Simulation summary

With PBEsol on HSE06 geometries, we obtain for Ga-site Hf next to the O self-interstitial (Hf(Ga)–O(i)) in beta-gallium sesquioxide (charge 0, spin 1/2, on the Ga site with 6 O at a mean 2.00 Å, about C1 symmetry, nucleus: Hf with 7 O at 2.04 to 2.22 Å, part of the defect, 2.08 Å from the atom with the most spin) (remark: this charge is never the stable one; the isotropic part lacks core polarization) a ¹⁷⁷Hf isotropic hyperfine parameter a_iso of -21.3 MHz and a ¹⁷⁷Hf anisotropic hyperfine parameter b (A∥ = a + 2b) of -0.59 MHz.

Calculations on a Zn atom (neighbours O at 1.86, 1.93, 1.97 and 2.11 Å; nearest metal Zn at 2.58 Å; 2.84 Å from the defect) at interstitial H (charge +1; as a hydroxyl; nearest metals Zn at 2.4 Å, Ga at 2.5 Å, Zn at 2.6 Å, Zn at 2.6 Å and Zn at 2.8 Å) in a-Ga-Zn-O (cation ratio Ga:Zn = 1:5) with LAK on r2SCAN geometries (remark: such values missed their lab check; a learned potential made the glass; includes a lasting rearrangement of the glass; the sign means little, as η is near 1) yield a ⁶⁷Zn quadrupole coupling constant (C_Q) of 23.4 MHz and an asymmetry parameter of the nuclear quadrupole interaction of 0.87.

Calculations on Ge-site Pt (Pt(Ge)) in tetragonal germanium(IV) oxide (spin state with total moment 1 μB for defect charge +1 and 0 μB for defect charge 0) with r2SCAN (remark: such energies were too low in their lab check) yield a photon energy of vertical emission on electron capture at charge +1, if radiative of 1.86 eV and a vertical photoionization energy for hole emission from charge state +1 of 0.65 eV.

With r2SCAN, we obtain for cubic elemental ruthenium [Fm-3m] (stretched along [100] with all other stress components relaxed to a constant 2 GPa hydrostatic tension, stress and strain in excess of their hydrostatic values) a volume change at 1% tensile strain of 0.4 %, a volume change at 2.5% tensile strain of 0.9 % and a volume change at 5% tensile strain of 2.0 %.

Calculations on molybdenum interstitial in amorphous TiSi2O6 (q = +2, cell-to-cell mean) with r2SCAN+rVV10 on r2SCAN geometries (remark: not checked against measurements; a learned potential made the glass) yield a migration barrier over 10 Å from the lowest-energy site of 2.44 eV.

Calculations on hydrolytic cleavage of the titanium–oxygen bond of the TiO2 model compound Ti(OH)3-OTi(OH)3 by H3O⁺ in aqueous acid (with 3 extra water molecules treated explicitly, 1 mol L⁻¹ etchant, via hydrolysis) with ωB97M-V/SMD//B3LYP-D4 (remark: this method missed its lab check; the metal has fewer neighbors than in many solids, so may react far more easily than its film; the metal may hold too few waters; ωB97M-V's barriers on metals are below measured ones; forms with a further bridge, which can be much lower, were left out) yield a gas-phase electronic contribution to ΔG‡ at 25 °C of 105.3 kJ/mol, a continuum solvation term of the activation Gibbs energy ΔG‡ at 25 °C of -69.3 kJ/mol, a contribution of the zero-point energy change to the free energy of activation at 25 °C of 2.4 kJ/mol, a thermal enthalpy term in the activation free energy at 25 °C of -1.5 kJ/mol and a -TΔS term in the Gibbs free energy barrier at 25 °C of 2.8 kJ/mol.

With LDA, we obtain for perovskite GdScO3 ((111) film at 0% biaxial strain, space group Pnma) (remark: not checked against measurements; functionals give different space groups) an energy cost of straining the stress-free cell of 29.3 meV per formula unit and an average in-plane stress (tensile positive) of 3.0 GPa.

Calculations on a C atom (in CH3; bonded to 3 H, and to 2 Cu of the surface) of the adsorbed product of the step AlMe3 → AlMe2* + Me* on adsorbate-free Cu(100) (surface concentration Γ = 0.99 nm⁻²) with r2SCAN+rVV10 (remark: the product may have lower forms) yield a min. C-H bond distance of 1.09 Å, a maximum bond distance r_max(C–H) of 1.11 Å, a closest C–Cu contact distance to the surface of 2.06 Å, a maximum bond length r_max(C–Cu_surf) of 2.16 Å and a vertical position with respect to the top non-H surface atom prior to adsorption of 1.8 Å.

Calculations on a free-standing (01-12) slab, 0.42 nm thick, of trigonal Pt2Al3 [P-3m1] (6-layer slab at 300 K, current in the [2-1-10] direction) with r2SCAN (remark: not checked against measurements) yield a width-normalised ballistic conductance for a chemical potential shift of -0.2 eV of 4.71 G₀/nm, a width-normalised ballistic conductance for a chemical potential shift of -0.1 eV of 4.62 G₀/nm, a width-normalised ballistic conductance for a chemical potential shift of +0.1 eV of 3.62 G₀/nm and a width-normalised ballistic conductance for a chemical potential shift of +0.2 eV of 3.17 G₀/nm.

With r2SCAN, we obtain for a Zn atom (neighbours O at 1.92, 1.95, 2.15 and 2.37 Å; nearest metal In at 2.81 Å; 1.94 Å from the defect) at an O vacancy with one H 2.8 Å away (charge 0; as H on metal; the missing O was bonded to 2 In, 1 Ga and 1 Zn; the metals nearest to the vacant site are In at 1.2 Å, Zn at 1.9 Å, Ga at 2.5 Å, In at 3.2 Å and Zn at 3.4 Å) in amorphous indium gallium zinc oxide with an atomic ratio of In:Ga:Zn = 1:3:6 (remark: a learned potential made the glass; it may ionize in a larger cell; this form is never the stable one in HSE06) an integrated s spin density within the atom's PAW sphere of 0.028 electrons, a n_p↑ − n_p↓ within the atomic PAW sphere of 0.023 electrons and an atomic d spin population ρ_d within the PAW radius of 0.013 electrons.

With rev-vdW-DF2 with HSE06 band edges, we obtain for Ti-site Mn (Mn(Ti)) in tetragonal lead(II) titanate [P4mm] (chemical potentials referenced to the elemental phases) (remark: not checked against measurements) a formation energy with the Fermi level at midgap of 4.57 eV and a favored charge state for the Fermi level at the gap center of 0.00 e.

With r2SCAN+rVV10, we obtain for Hf0.5Zr0.5O2 (polar orthorhombic Pca2₁) doped with Sc on 12.5% of the cation sublattice and charge-balanced by vacancies on 3.12% of O sites ((111)-oriented film at -2% biaxial strain, single Hf14Zr14Sc4O62 special quasirandom structure, lowest unconstrained polarization-switching path found for 32 formula units) (remark: not checked against measurements; the polar phase is strongly distorted) a polarization reversal barrier of 14.8 meV per formula unit.

Calculations on an O atom (bonded to 2 Ga and 2 Zn; 2.70 Å from the defect) at interstitial H (charge -1; as H on metal; nearest metals Ga at 1.7 Å, Zn at 1.9 Å, Ga at 2.5 Å, Ga at 2.6 Å and Ga at 3.2 Å) in amorphous In-Ga-Zn oxide (In:Ga:Zn = 1:4:1) with r2SCAN (remark: not checked against measurements; a learned potential made the glass; usually not the lowest form at this charge; without the cell's charged background, about 0.2 eV higher per unit of positive charge; with the core hole its sign may differ) yield an initial-state O 1s core-level binding energy shift relative to the O average in the defect-free film of 0.36 eV and an initial-state O 1s core-level binding energy shift relative to the same atom in the defect-free structure of -0.13 eV.

With HSE06, we obtain for Hf-site Si next to Hf-site Zr (Si(Hf)–Zr(Hf)) in orthorhombic hafnium(IV) oxide [Pca21] (charge -1, spin 1/2, about C1 symmetry, nucleus: O with 1 Si at 1.69 Å, 1 Hf at 2.08 Å and 1 Zr at 2.26 Å, 1.69 Å from the atom with the most spin) (remark: the electron may be partly the host's own) a N_p↑ − N_p↓ in the atom's PAW sphere of 0.026 electrons.

Calculations on the O vacancy in Ti3AlC(001)/m-HfO2(001)/Ti3AlC(001) (distance to the outermost electrode plane 6.7 Å, interface 2, in HfO2 (monoclinic), coordination 4 Hf, sheet density 7.5×10¹³ cm⁻²) with LAK (remark: one site in one model) yield a q at E_F of the electrode of 0.00 e and an electron transfer to the electrode from the defect (QTAIM/Bader), number of electrons of 0.01.

Calculations on the surface reaction Co(CH2CHCH2)(CO)3(ads) → Co(CO)3(ads) + CH2CHCH2(ads) on Co/Si-terminated CoSi(100) with preadsorbed Si at a coverage of 14.1 nm⁻² (lateral cell area: 1.56 nm²) with harmonic transition-state theory on r2SCAN+rVV10//rev-vdW-DF2 (remark: the same calculation in rev-vdW-DF2 missed its lab check on clean surfaces' barriers; the surface itself rearranges; the barrier may be far too high, as the path may not begin at the reactant's lowest pose; the energy of spin polarization is rev-vdW-DF2's; DFT didn't follow the whole path; the slab's lower magnetic state isn't used; may be too fast, as any rise to the separated fragments isn't counted) yield a log10 of the forward rate constant in s⁻¹ at 200 °C of 1.9, a log10 of the forward rate constant in s⁻¹ at 300 °C of 4.1 and a log10 of the forward rate constant in s⁻¹ at 400 °C of 5.6.

With optB88-vdW//rev-vdW-DF2, we obtain for Al(CH3CH(CH2)CH3)Cl2 adsorbed on Al-terminated Ni2Al3(10-11) (remark: the same calculation in rev-vdW-DF2 missed its lab check on binding energies) a G_ads (harmonic), 10 Pa, 200 °C of -1.22 eV, a G_ads (harmonic), 10 Pa, 300 °C of -0.94 eV and a G_ads (harmonic), 10 Pa, 400 °C of -0.66 eV.

With r2SCAN+rVV10, we obtain for non-centrosymmetric orthorhombic Pca21 ZrO2 co-substituted with N on 3.12% of the anion positions and Cl on 3.12% of the anion positions (fully relaxed Zr32O60N2Cl2 supercell) (remark: not checked against measurements) a lattice constant a of 5.303 Å, a unit-cell edge b of 5.097 Å and a c lattice parameter of 5.113 Å.

With PBEsol on HSE06 geometries, we obtain for Al-site Hf next to Al-site Hf (Hf(Al)–Hf(Al)) in theta-aluminum(III) oxide [C2/m] (charge +1, spin 1/2, on the Al site with 6 O at a mean 1.93 Å and the Al site with 6 O at a mean 1.93 Å, about Cs symmetry, nucleus: Al with 4 O at 1.74 to 1.75 Å, 3.31 Å from the atom with the most spin) a ²⁷Al quadrupolar coupling constant of 3.46 MHz and a net unpaired spin inside the atomic Voronoi polyhedron of 0.004 electrons.

Calculations on the second transition state in the aqueous cleavage of the Ga-N bond of Ga(OH)2(H2O)-NHGa(OH)2(H2O) (a cluster model of GaN) by two HF (3 further explicit waters, etchant at 1 mol/L, its parts already together, a path on which the metal first binds the new group; at this point: Ga-F forms) with ωB97M-V/SMD//B3LYP-D4 yield a Wiberg bond index (WBI) for the incipient Ga–F bond of 0.12.

Calculations on tungsten substituted for silicon at the coincidence interface between silicon-terminated CoSi2(111) and ruthenium (0001) (minimum-energy site, one solute / 0.86 nm², 7:13 surface supercell match, θ = 5.2°, Ru strains 2% and 2%) with r2SCAN (remark: an idealized interface, with no sites tried inside the Ru) yield a distance between the tungsten solute and its closest cobalt neighbor of 2.32 Å, a distance between the tungsten solute and its closest silicon neighbor of 2.65 Å, a Bader charge on the W solute atom of 0.86 e and a V_Vor(W solute) of 14.1 Å3.

With r2SCAN molecular dynamics, we obtain for one impact of a neutral 50 eV Ar atom on clean MgO(100) surface (incident along the normal, aimed at a point 0.1 Å from the middle of the widest gap between the top atoms, on a line that passes 1.40 Å from O at the top and 1.45 Å from Mg at the top, slab at 0 K, depths below the host's highest atom, negative above it) (remark: the total energy wasn't well conserved; one trajectory, not a mean) a projectile kinetic energy at 22.9 fs of 22.79 eV, a projectile kinetic energy at 30 fs of 12.30 eV, a projectile kinetic energy at 109.2 fs of 0.50 eV, a projectile kinetic energy at 213.6 fs of 2.43 eV, a projectile kinetic energy at 360.5 fs of 0.05 eV and a projectile kinetic energy at 486.5 fs of 0.14 eV.

With RPBE//r2SCAN+rVV10, we obtain for the removal of one surface atom as SrCl2(g) on tetragonal SrTiO3(001) (SrO termination), clean at the outset, carrying 5.0 adsorbed HCl per nm² (A = 1.21 nm² per surface cell) (remark: not checked against measurements; a rebuilt layer, which a real surface needn't reach; an upper bound) a removal energy at the easiest site found, with any ligands taken from the surface of 2.56 eV.

With PBE0-D3(BJ)//ωB97X-D3(BJ), we obtain for the gas-phase reaction Hf(N(CH3)2)3Cp + SiH(NH2)3 → HfH(N(CH3)2)3 + Si(NH2)3(cyclo[CHCHCHCHCH]) (second reactant: a molecular model of a hydride on nitride; surface modeled: silicon nitride) (remark: not checked against measurements; the saddle lies below the separated products; another of the model's groups binds in the highest saddle, which may lie too low) an activation enthalpy ΔH‡ at 298 K for the singlet pathway from isolated reactants of 113.7 kJ/mol.